Computed values

Crystal	System	Method	Quadrupole coupling eQVzz/h of ⁷³Ge [MHz]	Net spin on the atom (in its Voronoi cell) [electrons]
argutite (GeO2)	V_{Ge} defect, charge -3, spin 1/2, about C1 symmetry, nucleus: Ge with 6 O at 1.74 to 1.97 Å, 1.91 Å from the atom with the most spin	DD-PBE0 on HSE06 geometries	36.5	-0.008